KLiGeS2 [P21/m]; r2SCAN; mean atomic volume: 24.2 Å3/atom
CaHfSiO5 [C2/c]; r2SCAN; calculated minimum direct band gap: 5.60 eV